Computed values

## ordered Ga0.25Al0.75P in P-43m, copper at the gallium position
the study of a defect (r2SCAN, against HSE06's band edges) results
defect formation energy E_f (E_F at midgap, most favorable chemical potentials): 1.52 eV

## ScGaO3 in P6_3cm, technetium at the scandium position
the study of a defect (r2SCAN, against HSE06's band edges) results
defect formation energy E_f (E_F at midgap, most favorable chemical potentials): -0.35 eV

## Ag2S3 in Fdd2, Sn on S's site
the study of a defect (r2SCAN+rVV10, against HSE06's band edges) results
defect formation energy E_f (E_F at midgap, most favorable chemical potentials): 0.99 eV

## ordered Sn0.75Ge0.25O2 in Immm, lithium in an interstitial position
the study of a defect (r2SCAN, against HSE06's band edges) results
defect formation energy E_f (E_F at midgap, most favorable chemical potentials): -0.42 eV
ΔE_f of the interstitial (E_F at mid-gap, μ of the pure element): -2.72 eV